Simulation summary

formula  space group  theory  remark  maximum zone-center phonon frequency (no LO-TO splitting) [1/cm]
HfZrMoAu  F4̄3m  PET-OMat-S (machine-learned potential)  without LO-TO splitting  180